Calculated properties

Crystal; Space group; System; Functional; Remark; Result
InBiS3; Pnma, no. 62; -; AM05; doubtful: it includes the strain energy of another functional's geometry; formation energy per atom -0.4 eV atom⁻¹
CaSn2Te3; P-3m1, no. 164; -; DD-RSH-CAM; -; calculated direct band gap 0.839 eV
Ba2In2AgAuSe2Te4; Amm2, no. 38; -; DFT (PBEsol); -; average volume per atom 28 Å3/atom
KAgZn3SO3; Cm; -; r2SCAN meta-GGA; -; average volume per atom 16 Å3/atom
SrGaN; P4/nmm; -1% uniaxial strain along [100]; r2SCAN meta-GGA; -; "unit-cell parameter c 7.751 Å; density ρ 5.103 g/cc; avg. NN distance r_NN 2.101 Å; minimum distance from N to its nearest neighbors 1.840 Å; first-shell N bond distance (max.) 1.840 Å; average Poisson strain 0.213 %"
Ba2SrMg; P4/mmm, no. 123; in the Ba2SrZn lattice; r2SCAN meta-GGA; -; "ab-plane electron-phonon resistivity at room temperature 65.77 micro-ohm cm; ρ_c (phonon-limited, 300 K) 110.0 micro-ohm cm; EPC constant λ 0.544; mean free path l_e of conduction electrons at room temperature 3.678 nm"
SrAgSi3; I4mm, no. 107; -; rSCAN; -; mean density of states in a window of roughly ±0.2 eV centred on E_F 0.212 states/eV per atom
Ti2MoGe2Si4; C222; -; DFT (PBEsol); -; Debye characteristic temperature from elastic data 647.3 K